r2SCAN predicts that ordered Hf0.75Ti0.25Ir3 in P4/mmm, no. 123 has a real dielectric function ε_1(633 nm) of 9.0 and an ε_2 at 633 nm of 22.

r²SCAN+rVV10 gives BaGaBi2 in P4/mmm, no. 123 a mean energy of the filled bismuth 6s states measured from the Fermi level of -10.63 eV, a per-atom electron population of the occupied Bi(6p) states of 3.5 and a mean energy of the filled bismuth 6p states measured from the Fermi level of -2.20 eV.

r2SCAN predicts that Cu14AuAl in Amm2, no. 38 has a ρ × λ (worst axis) of 9.93 ×10⁻¹⁶ Ω m².

r2SCAN gives BaYMnSe4 in P-1, no. 2 a Neel temperature of 109 K, a T_MF of 242 K and a Weiss constant θ of -285 K.

r²SCAN+rVV10 gives HgTi2Se4 in C2/m a nearest-neighbour bond length d(Ti–Se) of 2.54 Å and a nearest-neighbour bond length d(Hg–Se) of 3.46 Å.

r2SCAN gives Ti2Nb4C3As3 in C2/c, no. 15 a ρ × λ (worst axis) of 23.3 ×10⁻¹⁶ Ω m².

r2SCAN predicts that Y3Ir2Pd in Cmmm, no. 65 has a ρ × λ (worst axis) of 23.3 ×10⁻¹⁶ Ω m².

r2SCAN predicts that Ba2PtAg2 in C2/m, no. 12 has a ρ × λ (worst axis) of 39.5 ×10⁻¹⁶ Ω m².

r2SCAN predicts that TlCaBiO4 in Imma, no. 74 has a hole effective mass along the c axis of 2.0 mₑ, a hole mass along the b-axis of 4.1 mₑ and an effective mass of holes in the a direction of 5.9 mₑ.

HSE06 predicts that SrLaSbTe in R3m, no. 160 has a calculated electronic band gap of 0.91 eV.

r2SCAN predicts that Sc6Si2PSe3 in C2/m, no. 12 has a single-crystal elastic constant C11 of 183 GPa, a single-crystal elastic constant C12 of 35.3 GPa, a single-crystal elastic constant C13 of 37.4 GPa, a single-crystal elastic constant C22 of 153 GPa, a single-crystal elastic constant C23 of 64.5 GPa and a single-crystal elastic constant C33 of 154 GPa.

r2SCAN predicts that Y2NiGe3 in Pmm2, no. 25 has a hyperbolic bandwidth of 0.00 eV and a mean interband ε″ (800–2500 nm) of 29.

r2SCAN gives Bi2CuO3(SO4) in C2/c, no. 15 a single-crystal elastic constant C46 of -4.0 GPa.

r2SCAN predicts that Ti3PdC in C2/m, no. 12 has a Fermi-level DOS projected onto Ti 3d orbitals (per eV per Ti atom) of 1.00, a Fermi-level DOS projected onto Pd 4d orbitals (per eV per Pd atom) of 0.31 and a Fermi-level DOS projected onto C 2p orbitals (per eV per C atom) of 0.074.

r2SCAN gives Y5Ag4Ga in P4/mmm a Fermi-level DOS projected onto Y 4d orbitals (per eV per Y atom) of 0.77, a Fermi-level DOS projected onto Ag 4d orbitals (per eV per Ag atom) of 0.056, a Fermi-level DOS projected onto Ga 4s orbitals (per eV per Ga atom) of 0.022 and a Fermi-level DOS projected onto Ga 4p orbitals (per eV per Ga atom) of 0.33.

r²SCAN+rVV10 gives K3BiTe3 in P213, no. 198 an occupied Te 5s band center relative to the valence band maximum of -9.41 eV, a per-atom electron population of the occupied Te(5p) states of 4.9 and an occupied Te 5p band center relative to the valence band maximum of -0.89 eV.

r2SCAN gives TiRuAs in Pnma, no. 62 a CIELAB lightness of 78, an a* value of 1, a color parameter b* of 1 and a CIELAB chroma C* of 1.

r²SCAN+rVV10 gives Ca2P2S6 in R-3, no. 148 a splitting of the top two valence bands of 0.10 eV.

r²SCAN+rVV10 predicts that La4BiSbS2 in P2/m, no. 10 has an interband ε_2 at 3 eV of 8.5 and an interband ε_2 at 5 eV of 6.9.

r2SCAN predicts that Al6C3N2 in R-3m, no. 166 has an interband ε_2 at 0.5 eV of 0.02, an interband ε_2 at 0.75 eV of 0.19, an interband ε_2 at 1 eV of 0.19, an interband ε_2 at 1.25 eV of 0.14, an interband ε_2 at 1.5 eV of 0.19 and an interband ε_2 at 2 eV of 0.22.

r²SCAN+rVV10 predicts that Ba5Al2S8 in Cmce, no. 64 has a splitting of the top two valence bands of 0.00 eV.

r2SCAN gives Ag6Au2In in C2/c, no. 15 an E_form of -0.04 eV atom⁻¹.

r²SCAN shifted to the HSE06 gap + SOC gives Ba2BiScTi2O9 in Cmmm, no. 65 a refractive index in the long-wavelength limit of 2.42, a high-frequency dielectric constant of 5.88, a n(589 nm) of 2.56, an optical anisotropy Δn in the long-wavelength limit of 0.028, a Δn(589 nm) of 0.031 and an Abbe number of 12.

r²SCAN+rVV10 predicts that La6NiSb2 in P-62m, no. 189 has a ρ × λ (worst axis) of 45.7 ×10⁻¹⁶ Ω m² and a spin polarization P of the electric current of -1 %.

r²SCAN+rVV10 gives PuSI in Pmmn, no. 59 a net magnetic moment μ of 1.67 μB/atom.

r2SCAN predicts that ScHf2Rh3 in P4/mmm, no. 123 has a principal EFG component V_zz at the Sc site of -0.79 ×10²¹ V/m², an electric field gradient asymmetry η at the scandium nucleus of 0.00, a modulus of the scandium nuclear quadrupole coupling e²Qq/h of 4.23 MHz, a position of the highest-frequency peak in the scandium NQR spectrum of 0.906 MHz, a principal EFG component V_zz at the Hf site of -1.33 ×10²¹ V/m² and an electric field gradient asymmetry η at the hafnium nucleus of 0.00.

r²SCAN + SOC gives Rb2Hg3Se4 in Ibam, no. 72 a spin splitting ΔE_VB of 0.00 meV, a valence-band linear Rashba/Dresselhaus spin-splitting coefficient of 0.00 eV Å, a spin-splitting energy ΔE (CB) of 0.00 meV and a conduction-band spin-splitting constant α of 0.00 eV Å.

r2SCAN gives BaPdAl9 in P63/mmc a volume of 19.2 Å^3/atom.

r²SCAN+rVV10 predicts that Tb7PtI12 in R-3 has a mean net atomic charge of Tb from Bader analysis of 1.66 e, a mean net atomic charge of Pt from Bader analysis of -3.13 e and a mean net atomic charge of I from Bader analysis of -0.71 e.

r²SCAN+rVV10 shifted to the HSE06 gap predicts that Ba2Hf3S8 in C2/m, no. 12 has a calculated optical absorption onset relative to E_g of 0.19 eV, a direct absorption edge (α = 10 μm⁻¹) of 3.43 eV, a direct-transition absorption coefficient α(589 nm) of 0.00 per μm and a limiting efficiency of a 0.5-micrometre-thick solar cell based on the direct absorption spectrum of 7.0 %.

r²SCAN+rVV10 predicts that CuCd2GaTe4 in I-42m, no. 121 has a splitting of the top two valence bands of 0.00 eV.

r²SCAN+U shifted to the HSE06 gap gives MnCmO4 in I41/amd, no. 141 a refractive index in the long-wavelength limit of 2.25, a high-frequency dielectric constant of 5.05, a n(589 nm) of 2.38, an optical anisotropy Δn in the long-wavelength limit of 0.135, a Δn(589 nm) of 0.148 and an Abbe number of 9.9.